mBEEF gives Ru3AgCu2 (space group P3m1) a DOS near EF (about ±0.2 eV) of 1.001 states/eV per atom.
TPSS predicts that MnTe2 (space group Cmce) has a spectral reflectance at 589 nm of 51.29 %, an index of refraction n for 589 nm light of 2.826, an imaginary part of the refractive index at 589 nm of 2.927, an index of refraction n for 193 nm light of 1.653 and an imaginary part of the refractive index at 193 nm of 1.468.
PET-OMat-S (machine-learned potential) gives NiPdAu7 (space group P-31m) a bulk modulus of 143 GPa.
GGA-PBEsol predicts that KMg₃CdP₃ (space group Pmm2) has an average volume per atom of 23.4 Å3/atom.
GGA-PBEsol predicts that Mn₃ZnC₂ (space group P6₃/mmc) (ferromagnetic order) has a bulk modulus of 190 GPa.
r²SCAN gives ordered CrZr₀.₅Ti₀.₅N₂ (space group C2/m) (moments aligned in the same direction) a net magnetic moment μ of 0.51 Bohr magnetons per atom.
GGA-PBEsol gives Hg2Be4S3Se3 (space group P3m1) an average volume per atom of 19.0 Å3/atom.
MACE-MPA-0 (machine-learned potential) predicts that Mg₄Sc₅Ni (space group P4/mmm) (+2% uniaxial strain parallel to [001]) has an average volume per atom of 22.3 Å3/atom.
MEAM (force field) predicts that Co3Ni4 (space group R3) has a bulk modulus of 201 GPa.
GGA-PBEsol gives ZnMg₂S₂Se (space group C2) a formation energy from the elements of -1.10 eV atom⁻¹.
v2-sregTM gives Na₂Sc₂As₂O (space group I4/mmm) (+1.2% uniaxial strain parallel to [001]) a DOS near EF (about ±0.2 eV) of 0.082 states/eV per atom.
r²SCAN gives Ti₂CoAu (space group P4/mmm) an average volume per atom of 15.2 Å3/atom.
DFT-LDA predicts that Ru₃Pt (space group Imm2) (cell parameters taken from Ru₃Ni) has a DOS near EF (about ±0.2 eV) of 0.959 states/eV per atom and an average vF of 4.278 10⁵ m/s.
GGA-PBEsol predicts that ordered Si₀.₅Ge₀.₅O₂ (space group I4̄) has an average volume per atom of 15.4 Å3/atom.
DFT-LDA gives Mn3ZnSeTe3 (space group P3m1) (on the lattice of Cd3ZnSeTe3) a net magnetic moment μ of 1.86 Bohr magnetons per atom.
GGA-PBEsol gives Ti5Mg3 (space group Cmmm) a bulk modulus of 82 GPa.